Computed values

Formula, Symmetry, Method, Modulus of rigidity [GPa], Young's modulus [GPa], lab value
HfCuGe2, No. 129, DFT (r2SCAN), 77.3, 194, -
Pr3Ni4Ge4, No. 71, DFT (PBE), 39.1, 104, -
KHI2, No. 140, r2SCAN+rVV10, 7, 18, -
RbTlCl2, Fd-3m, DFT (r2SCAN), 8, 20, -
LuSBr, No. 14, DFT (r2SCAN), 28, 71, -
ScPdBe, Pnma, DFT (r2SCAN), 42, 112, -
RbNi3AlO8, No. 8, r2SCAN+rVV10, 83, 216, -
wurtzite ZnO, No. 186, DFT (PBE), 42, 113, "shear modulus 44.2 GPa, Young's modulus 119 GPa (ceramic, 298 K, 0.5% porosity)"
ZrMoB2, Pmc21, DFT (r2SCAN), 175, 421, -
ArC6, No. 229, DFT (PBE), 364, 777, -
KPaO3, No. 221, DFT (r2SCAN), 68, 176, -
MgZrSi, No. 129, DFT (r2SCAN), 65.6, 162, -
Ti2Ni3Be, No. 194, DFT (r2SCAN), 87, 225, -
V2Zn4O, P-3m1, DFT (r2SCAN), 76, 187, -
Bi2InO4Cl, No. 123, DFT (r2SCAN), 33, 88, -
Gd2AlSi2, Immm, DFT (r2SCAN), 60, 148, -